First-principles data

D022 Al$_3$Hf (space group #139), r2SCAN structure / DFT-PBEsol / mean Fermi velocity: 7.22 ×10⁵ m/s
titanium replacing aluminum at a Σ5 (310)[001] symmetrical tilt boundary in CsCl-structured RuAl, 1.18 solute atoms per nm² / DFT-PBEsol (remark: not checked against measurements; the solute's site lies off the boundary plane) / segregation energy from the same sort of site in bulk RuAl (negative if bound) (most stable site): 0.11 eV
otherwise H-covered Si(111), reaction SiH3Cl(g) → SiH3* + Cl* (dissociative adsorption) at two neighbouring top atoms (bare Si and bare Si), 1.15 nm² cell / rev-vdW-DF2//r2SCAN+rVV10 (remark: r2SCAN+rVV10 missed its lab check on barriers) / activation barrier (from the adsorbed state): -0.01 eV / transition-state energy (relative to the separated reactants): -0.31 eV / reverse barrier: 2.34 eV / overall barrier (largest rise from any state to a later one): 0.00 eV
BCl(OSiH$_3$)⁺ + Cl dissociation pathway of isolated BCl$_2$(OSiH$_3$)⁺ / ωB97M-V//ωB97X-D3(BJ) (remark: not checked against measurements) / dissociation energy at 0 K: 0.79 eV
bare Ru(0001), reaction CoCp2 → C10H9Co* + H* (by C-H scission; CoCp2 = bis(cyclopentadienyl)cobalt), 1.01 nm² cell, gas at 10 Pa / transition-state theory on rev-vdW-DF2//r2SCAN+rVV10 (remark: this method missed its lab check on sticking probabilities; assumes that the H is carried off) / log10 of the net rate per site in s⁻¹, ignoring competing reactions (150 °C): 4.3 / log10 of the net rate per site in s⁻¹, ignoring competing reactions (250 °C): 4.2 / log10 of the net rate per site in s⁻¹, ignoring competing reactions (350 °C): 4.2 / log10 of the net rate per site in s⁻¹, ignoring competing reactions (450 °C): 4.2
fluorinated hexagonal La2O3(0001), with 15.0 F per nm², surface O atom (bonded to 4 La; 2.3 Å below the surface's top heavy atom) / HSE06 ΔSCF on r2SCAN+rVV10 geometries (remark: its lab check passed, but had no case like this; one of several forms of this termination; the surface is metastable, as it has a lower form; a little less sure, as it converged slowly) / core-level O 1s binding energy (from the vacuum level, calibrated to one measured line): 534.58 eV
C at O's lattice site in an m-HfO$_2$(001) stack between TaC(001) electrodes, 1.3 Å from the electrode's outer plane at interface 1, at a site bonded to 2 Hf + 1 Ta, 7.5×10¹³ per cm² / LAK (remark: one site in one model; the defect moves or rebonds away from this site) / number of Bader electrons that the electrode gains from the defect: -0.18 / Bader charge of the C atom: -1.25 e
TaF$_4$(OH)(H$_2$O) + HF = TaF$_5$(H$_2$O)$_2$ (aqueous) / ωB97M-V/SMD//B3LYP-D4 with 12 explicit outer waters (remark: not checked against measurements, and ωB97M-V/SMD's mean absolute error on binding constants is 1.8 log units) / log10 of the equilibrium constant at 25 °C: 0.3 / standard Gibbs energy of reaction at 25 °C: -2.0 kJ/mol
monoclinic HfO2 (space group P21/c), Si on Hf's site next to interstitial N, charge +1, C1 symmetry, local vibrational mode: the 2nd highest of 4, mainly a stretch of O-Si / PBEsol at r2SCAN's lattice (remark: its lab check passed, but had no case like this) / harmonic wavenumber: 944 cm-1
hydroxylated α-Al2O3(0001), with 15.3 bridging OH per nm², reaction O-AlMe2* + O3 → O-AlMe(CH2-OOOH)* (oxidant's insertion; following O-H* + AlMe3 → O-AlMe2* + CH4; the grafted Al is bonded to one O and one OH of the surface), 1.37 nm² cell / r2SCAN+rVV10 (remark: other bonds change too) / zero-point correction to the reaction energy (from the separated reactants to the product): 0.16 eV
reaction acac* → CH3C(O)CC(CH3)O* + H* on Ru/Si-terminated CsCl-type RuSi(110), acac: acetylacetonate / optB88-vdW//rev-vdW-DF2 (remark: not checked against measurements) / reaction energy (each species adsorbed separately): -0.17 eV
a free-standing (100) film of 6 cation layers cut from polar orthorhombic (Pca21) HfO2, polar axis c, 1×2 cell, bare, doped with 1 Si for Hf per 51 Å² cell, dopants in the second cation layer / r2SCAN+rVV10 (remark: not checked against measurements; the doped film is only metastable; the k-mesh can miss a band edge) / ionisation energy (face near the dopants): 7.48 eV / ionisation energy (far face): 7.67 eV / electron affinity (face near the dopants): 3.17 eV / electron affinity (far face): 3.37 eV / theoretical band gap (counting any surface states): 4.30 eV
gas-phase dissociative electron attachment e⁻ + SiF2(OSiMe3) → SiF2 + OSiMe3⁻ / B2GP-PLYP-D3(BJ)//ωB97X-D3(BJ) (remark: not checked against measurements) / thermochemical threshold energy at 0 K: 0.87 eV
fluorine–argon neutral-atom pair in isolation, lowest electronic state found, head-on collision, by centre-of-mass energy / scalar-relativistic LDA (remark: not checked against measurements) / distance of closest approach (at 1000 eV): 0.3581 Å / distance of closest approach (at 3000 eV): 0.2198 Å
tetragonal (P42/nmc) ZrO2 with Gd on 6.25% of the cation sites and compensating vacancies on 1.56% of the O sites, clamped to the polar phase's (001) plane at +1% biaxial strain, in its own lowest orientation, one quasi-random Zr30Gd2O63 cell / r2SCAN+rVV10 (remark: not checked against measurements) / shortest edge of the pseudocubic cell: 5.077 Å / middle edge of the pseudocubic cell: 5.139 Å / longest edge of the pseudocubic cell: 5.330 Å
chlorine-terminated germanium (111) with one Ge-Cl bond per top-layer atom, etch step (*Ge)3GeCl + NH3(g) → (*Ge)3Ge(NH2) + HCl(g) (NH3 replacing Cl), 1.25 nm² cell / r2SCAN+rVV10 (remark: other bonds change too) / change in the cell's outward dipole (after the step, with any gaseous product gone, from the surface before the step): 0.15 e Å